1. Cd2ZnSe3 [Imm2]: HSE06+D3 heat of formation -0.73 eV per atom
2. SrCa(O2)2 [C2/m]: r²SCAN heat of formation -2.08 eV per atom
3. La11V12O36 [P1]: r²SCAN+U heat of formation -3.21 eV per atom
4. CaBeO2 [P3_121]: r²SCAN heat of formation -3.06 eV per atom